Computed values

Q: What does PBE0-D3(BJ) give for the gas-phase reaction Ga(NEt2)3 + NH3 → Ga(NH2)(NEt2)2 + HNEt2 (remark: not checked against measurements)?
A: The reaction enthalpy at 298 K is -4.8 kJ mol⁻¹ and the reaction entropy at 298 K and 1 bar is 47 J/(mol K).

Task: estimate the HSE06 result for Nb$_{5}$Cu$_{4}$Si$_{4}$ (niobium copper silicide) (I4/m) (structure optimized with r2SCAN).
Answer: v$_{F}$ (Fermi-surface average) 4.44 ×10⁵ m/s

Task: estimate the r2SCAN+rVV10 result for the reaction [C2H3O2]* + RuCpEt(CO)2 → [C2H3O2]Ru(C5H5)Et(CO)* + CO (RuCpEt(CO)2 = dicarbonyl(cyclopentadienyl)(ethyl)ruthenium) at a full inhibitor layer of acetic acid (bound by AcOH + NH2* → C2H3O2* + NH3; 4.3 per nm²), less one molecule per cell, on a-Si$_{3}$N$_{4}$ surface bearing 4.3 NH$_{2}$ groups and 4.3 NH groups per nm² (simulation cell cross-section 1.16 nm²) (remark: an unconfirmed saddle; one patch of a glass that a learned potential made; the slab has a lower form).
Answer: TS bond length of the reacting Ru–O pair 2.14 Å and TS bond length of the reacting Ru–C pair 2.30 Å

Task: estimate the GGA-PBEsol result for Si substituting for Al at the Σ5 (210)[001] symmetric tilt grain boundary in RuAl with the CsCl structure (1 solute atom per 1.19 nm²) (remark: not checked against measurements).
Answer: E$_{seg}$ at the most stable segregation site, relative to a substitutional site in bulk RuAl (negative if bound) -0.33 eV

Q: What does CCSD(T)//ωB97X-D3(BJ) give for the gas-phase dissociative ionization e⁻ + GaH2(NEtMe) → GaH(NEtMe) + H⁺ + 2 e⁻ (remark: not checked against measurements)?
A: The thermochemical threshold E$_{th}$(0 K) is 17.11 eV.

Task: estimate the HSE06 result for F$_{\mathrm{i}}$ in rutile stannic oxide (P4$_{2}$/mnm) (remark: the guest may have taken a host atom's site).
Answer: d$_{min}$(F–Sn), q = +1 2.16 Å

Task: estimate the ωB97M-V//ωB97X-D3(BJ) result for electron-impact ion-pair formation from gas-phase ReOF$_{4}$ giving ReF$_{4}$⁺ and O⁻ (remark: not checked against measurements).
Answer: thermochemical threshold E$_{th}$(0 K) 14.40 eV

Task: estimate the ωB97M-V//ωB97X-D3(BJ) result for the gas-phase dissociation Si(iPr)Cl2⁺ → Si(iPr)Cl + Cl⁺ (remark: not checked against measurements).
Answer: dissociation energy at 0 K 9.33 eV

Q: What does GGA-PBEsol give for the band of the Al-O stretch of OH bonded to two Al (mixed with the bend of OH bonded to two Al; 2 modes per cell) at the reacting site after the step O-H* + O-MoF5* → (O)2MoF4* + HF (earlier: MoF6 binds at O-H and loses F as HF) on hydroxylated α-Al$_{2}$O$_{3}$(0001) (15.3 bridging OH/nm²) (supercell cross-section 1.4 nm²) (remark: not checked against measurements; the product may have lower forms; less sure, as it couples to atoms that were held)?
A: The absolute IR intensity A per cell (E-field perpendicular to the surface) is 13 km/mol.

Task: estimate the r²SCAN result for the Zr-C pair (Zr on Cu's site and interstitial C) in Cu (Fm-3m) (108-site supercell).
Answer: d(Zr–C) in the lowest-energy structure found 2.10 Å

Task: estimate the G0W0 from r2SCAN + r2SCAN relaxation energies result for Bi on Zr's site in HfZrO4 (P-1) (an ordered alloy) (remark: spin-orbit coupling matters here, and is left out; the host's gap may be too narrow; not converged with the cell's size; not checked against measurements).
Answer: transition level (+/−) above E$_{v}$ 1.92 eV

Task: estimate the PBE0-D3(BJ)//ωB97X-D3(BJ) result for the dissociative attachment process e + WF$_{2}$Cl$_{4}$ → F⁻ + WFCl$_{4}$ in the gas phase (remark: not checked against measurements).
Answer: thermochemical threshold E$_{th}$(0 K) 0.64 eV

Task: estimate the CCSD(T)//ωB97X-D3(BJ) result for the gas-phase dissociative ionization e⁻ + AlH(iPr) → Al(iPr)⁺ + H + 2 e⁻ (remark: not checked against measurements).
Answer: thermochemical threshold E$_{th}$(0 K) 9.29 eV

Q: What does ωB97M-V//r2SCAN+rVV10 give for Hf(NEtMe)4 adsorbed on hydroxylated bixbyite Y2O3(111), with 3.1 bridging OH per nm² (coverage 0.52 per nm², reacted: HfC12H33N4 (with H from the surface, on O and Y)) (remark: not checked against measurements; other products may be lower)?
A: The reactive adsorption energy E$_{ads}$ vs. gas-phase adsorbate (more negative = stronger binding) is -2.49 eV.

Q: What does HSE06 on r2SCAN+rVV10 geometries give for Ba-doped antipolar orthorhombic Pbca HfO$_{2}$ with 3.12% Ba on the cation sites and 1.56% charge-compensating O vacancies on the O sites (in-plane cell vectors of the polar phase's (001) plane scaled by +2% biaxial strain, own orientation of lowest energy, one special quasi-random Hf$_{31}$BaO$_{63}$ cell) (remark: not checked against measurements)?
A: The highest occupied state relative to that of the polar Pca2_1 film (anion alignment) is -0.15 eV and the conduction band minimum relative to that of the polar Pca21 film (aligned at the anions) is 0.26 eV.

Task: estimate the GGA-PBEsol result for the band of the scissor of NH2 bonded to two Mo (one mode per cell) at the reacting site after the step NH3 → NH2* + H* (NH3 dissociates at a bond to H) on bare Mo(110) surface (supercell cross-section 1.1 nm²) (remark: not checked against measurements; the product may have lower forms).
Answer: absolute IR intensity A per cell (E-field perpendicular to the surface) 37 km/mol

Task: estimate the LAK ΔSCF on r2SCAN geometries result for an O atom (of a hydroxyl; neighbours Zn at 1.99 Å (which has 4 O), In at 2.17 Å (6 O), In at 2.45 Å (6 O); H at 1.006 Å; 1.01 Å from the defect) at interstitial H (charge -1; as a hydroxyl; nearest metals Ga at 2.5 Å, Zn at 2.6 Å, Zn at 2.7 Å, In at 2.7 Å and Zn at 2.8 Å) in a-InGaZnO$_{4}$ (cooling rate 270 K/ps) (remark: a learned potential made the glass; it may ionize in a larger cell; metals trap two of the electrons, and in HSE06 such forms are almost never as stable as charge +1; includes a lasting rearrangement of the glass; without the cell's charged background, about 0.2 eV higher per unit of positive charge).
Answer: O 1s core-level shift (CLS) from the mean O binding energy in the pristine film 0.53 eV

Q: What does r2SCAN+rVV10 give for the reaction BuCHCH2 → C6H11* + H* (by C-H scission; BuCHCH2 = 1-hexene) on bare W(110) surface (simulation cell cross-section 1.13 nm²)?
A: The C–H separation at the saddle point for the bond that breaks is 1.55 Å, the lower bound on the imaginary frequency of the transition state is 966 1/cm and the zero-point energy of the transition state less that of the separated reactants is -0.25 eV.

Q: What does rev-vdW-DF2 give for an adsorbed W monomer on clean NiSi(010) (Miller indices referred to the Pnma cell with shortest edge b) (remark: the same calculation in r2SCAN+rVV10 missed its lab check on barriers; the thin slab distorts; the surface is metastable, as it has a lower form)?
A: The lowest hopping diffusion barrier is 2.492 eV.

Q: What does r2SCAN+rVV10//rev-vdW-DF2 give for the reaction CH2N* → CH2* + N* on Si-terminated Mo5Si3(110) (remark: the same calculation in rev-vdW-DF2 missed its lab check)?
A: The E$_{TS}$ − E$_{IS}$, with the adsorbed reactant as initial state is 1.49 eV.

Q: What does PBE0-D3(BJ) give for the gas-phase reaction LaMe3 + NH3 → LaMe2(NH2) + CH4?
A: The size of the imaginary frequency along the reaction coordinate at the transition state is 1294 1/cm, the r‡(N···H), breaking is 1.302 Å, the r‡(La···C), breaking is 2.657 Å, the d$_{TS}$(C-H), forming bond is 1.481 Å and the d$_{TS}$(La-N), forming bond is 2.441 Å.

Q: What does r2SCAN+rVV10 give for H2O adsorbed on bare Ge(111), with adatoms and rest atoms (2×2) (coverage 0.60 per nm², intact) (remark: this method missed its lab check)?
A: The E$_{ads}$ (negative for stable adsorption) is -0.28 eV.

Task: estimate the GGA-PBEsol result for rutile TiO$_{2}$ with 1 Ti replaced by Hf in a supercell of 8 formula units (film orientation: (001), biaxial strain: -2%, SG: C2/m, axes: ideal rutile cell, a ≤ b, T: 0 K, single domain, constant strain) (remark: the same calculation in r2SCAN+rVV10 missed its lab check; undoped rutile TiO2 comes out much too soft).
Answer: Tr(ε$_{static}$)/3 227, static relative permittivity along the film normal 400, zero-frequency relative permittivity along a 140, static dielectric tensor component ε$_{bb}$ 140 and static dielectric constant along c 400

Task: estimate the r2SCAN+rVV10 result for a free-standing (0001) film of 4 cation layers cut from hexagonal (P-3m1) La2O3 (indexing cell 3.9 × 3.9 × 6.1 Å, surface cell 2×2, H$_{2}$O coverage per face: 3 per 53 Å²) (remark: not checked against measurements; the film left that phase as it relaxed, and what it became depends on the search; the phase may yet survive in DFT).
Answer: mean Bader charge of the cations in cation layer 1, counted inward from the surface and averaged over the two faces 2.14 e and mean Bader charge of the cations in cation layer 2, counted inward from the surface and averaged over the two faces 2.11 e